With r2SCAN ΔSCF on r2SCAN+rVV10 geometries, we obtain for a surface Hf atom (bonded to 6 O, and to O of the adsorbate; 1.4 Å below the adsorbate-free surface's top heavy atom; one of 3 alike) beside intact adsorbed dicobalt hexacarbonyl tert-butylacetylene on clean monoclinic HfO2(-111) surface (coverage 0.76 per nm²) (remark: its lab check passed, but had no case like this; at best metastable, as a reacted form is lower; less sure, as electrons probably drifted into a level that the hole pulls down; less sure for a transition metal in a compound) a Hf 4f7/2 binding energy shift relative to the substrate peak of 0.11 eV and a final-state relaxation term in BE(Hf 4f7/2) − BE(substrate Hf 4f7/2) of 0.03 eV.